First-principles data

Calculations on an O atom (bonded to 3 Hf at 2.04 to 2.16 Å; 1.8 Å from the defect's centre; 3.4 Å into the amorphous HfO2 from the interface) at an O vacancy (charge +2; 2.7 Å into the amorphous HfO2 from the interface) in a stack of a-HfO$_2$ on a-SiO$_2$ with HSE06 ΔSCF (remark: atoms' shifts narrowly missed their lab check; one small model of the interface; includes a wider rearrangement of the stack) yield a ΔE$_B$(O 1s) relative to the same atom in the defect-free system of 0.85 eV.